First-principles data

Cl-terminated Si(001)-(2×1) with rebonded SB steps, reaction SiH3(g) + Cl* → SiH3Cl(g) (abstraction by a radical) at a surface Si atom that is rebonded to a step, 4.73 nm² surface cell by transition-state theory on RPBE//r2SCAN+rVV10 (remark: r2SCAN+rVV10 missed its lab check on barriers; a barrierless path may exist) -> lg(r/s⁻¹) per free surface site, gas → TS, 1 Torr, 800 °C 2.2, lg(r/s⁻¹) per free surface site, gas → TS, 1 Torr, 1000 °C 2.3
(101)-oriented alpha-cristobalite SiO2 with a silanol number of 4.9 OH/nm2 (all single silanols), reaction O-InMe2* + NH2 → O-InMe(CH2)* + NH3 (hydrogen abstraction by a radical; following O-H* + InMe3 → O-InMe2* + CH4; the grafted In is bonded to one O and one OH of the surface), 1.63 nm² supercell by transition-state theory on rev-vdW-DF2//r2SCAN+rVV10 (remark: not checked against measurements; depends by tenths of an eV on whether the radical is hydrogen-bonded; depends on whether the radical takes a hydrogen bond) -> log_10 r for barrier crossing from the gas phase (r in s⁻¹ per unoccupied site, p = 1 Torr, T = 100 °C) 3.1, log_10 r for barrier crossing from the gas phase (r in s⁻¹ per unoccupied site, p = 1 Torr, T = 200 °C) 3.1, log_10 r for barrier crossing from the gas phase (r in s⁻¹ per unoccupied site, p = 1 Torr, T = 300 °C) 3.2, log_10 r for barrier crossing from the gas phase (r in s⁻¹ per unoccupied site, p = 1 Torr, T = 400 °C) 3.2, log10(k/s⁻¹) from the adsorbed state at 100 °C 10.1, log10(k/s⁻¹) from the adsorbed state at 200 °C 10.5